Computed values

compound	space group	case	functional	remark	result
Sb2Se2Te	#166	Ga atom occupying a Sb lattice site, 1 in 26	DFT-PBEsol	doubtful: it includes the strain energy of another functional's geometry	substitution energy -0.04 eV
ordered Al0.5In0.5SiS3	#149	-	DFT-r2SCAN	doubtful: it includes the strain energy of another functional's geometry	energy of formation -0.82 eV/atom
Na2LaBiTe4	P2/m	-	DFT-HSE06	-	theoretical widest gap near the Fermi level 1.819 eV; theoretical gap between filled and empty levels 1.819 eV
Rb2MnF5	P4/mmm	neutral Rb vacancy, 32-atom cell	DFT-r2SCAN	-	theoretical widest gap near the Fermi level 1.857 eV; theoretical gap between filled and empty levels 0.000 eV
W2Mo	#65	neutral missing W atom (next to 4 Mo and 4 W), 24-atom cell	r²SCAN+rVV10	-	density of states within about 0.4 eV of the Fermi level 0.556 states/eV per atom
TiAlN	#119	-	DFT (LDA)	-	density of states within about 0.2 eV of the Fermi level 0.671 states/eV per atom
Ga2AlAsTe3	#8	(010) slab, 10.2 Å film	HSE03	-	ionization energy 5.18 eV
La4ZrSc3Bi2Sb2	#5	-	DFT-HSE06	-	density of states within about 0.4 eV of the Fermi level 0.921 states/eV per atom
TaSn3S8	#164	Se atom occupying a S lattice site (site 4 of 4), 1 in 24	HSE06+D3(BJ)	-	substitution energy 0.38 eV
In5Ga2As7	#8	Ge atom occupying a Ga lattice site (site 1 of 2), 1 in 6	DFT-PBEsol	-	theoretical gap between filled and empty levels 0.000 eV
AgAuB2O4	#5	-	N12	doubtful: it includes the strain energy of another functional's geometry	energy of formation -1.47 eV/atom
orthorhombic antiperovskite Ba3GeO	-	(100) slab, 15.1 Å film	DFT-HSE06	doubtful: it includes the strain energy of another functional's geometry	surface energy 0.42 J/m2
ScAu3O6	#2	Pb atom occupying an Au lattice site (site 2 of 3), 4.76% Pb	DFT-r2SCAN	-	lattice constant a 4.373 Å; lattice constant b 5.836 Å; lattice constant c 5.769 Å; mean distance from the doped site to its 4 nearest neighbours 2.206 Å; change in volume per atom 1.001 %
Sr6ZrO8	Fm-3m	-	evGW0@PBEsol	-	theoretical band gap 5.61 eV
Hf6CoP2	#157	Nb atom occupying a Hf lattice site (14-fold site), 1 in 18	DFT (LDA)	doubtful: it includes the strain energy of another functional's geometry	substitution energy 0.16 eV
Zr8NO3	#12	neutral missing Zr atom (site 1 of 3), 36-atom cell	DFT-PBEsol	-	density of states within about 0.4 eV of the Fermi level 0.596 states/eV per atom
VNbO4	P2/c	(001) surface, 7.5 Å film	DFT-HSE06	-	surface energy 1.37 J/m2
Sc2BiSbTe6	Pm	sheet, 2 layers	rVV10	doubtful	ionization energy 3.80 eV
K2BaThS4	#10	Sb atom occupying a S lattice site (next to 2 Ba, 3 K and 1 Th), 1 in 16	DFT-HSE06	doubtful: it includes the strain energy of another functional's geometry	substitution energy 3.64 eV
Co2Pt3Ni2	#160	Au atom occupying a Pt lattice site (next to 3 Ni and 9 Pt), 16.7% Au	PBEsol+DMFT	-	largest lasting moment of a d shell in the paramagnet 1.556 μB; largest instantaneous moment of a d shell 1.883 μB
Ga2SeS	Pmn21	sheet, 2 layers	sX-LDA	-	theoretical smallest direct gap 2.282 eV
Hf2NbAl	#63	neutral H interstitial, 32-atom cell	SOGGA11	-	density of states within about 0.4 eV of the Fermi level 0.905 states/eV per atom
Zr2MnRh	#123	-	DFT-PBEsol	-	lowest optical phonon at the zone centre (negative if imaginary) 104.7 cm⁻¹
RbCdInI6	P312	-	DFT-PBEsol	-	elastic constant C33 9.01 GPa; elastic constant C44 4.34 GPa; highest zone-centre vibration of the computed cell 148.2 cm⁻¹; Poisson's ratio (Hill average) 0.340; longitudinal speed of sound in a polycrystal 1.874 km/s; transverse speed of sound in a polycrystal 0.922 km/s